Computed values

Compound; Space group; Functional; Remark; Energy per atom referenced to the P-6m2-ordered phase with 8% unlike pairs [meV atom⁻¹]
MoWN2; P3m1; LAK; doubtful: it includes the strain energy of another functional's geometry; -13.66
TiWN2; P3m1; MS2; doubtful: it includes the strain energy of another functional's geometry; -103.9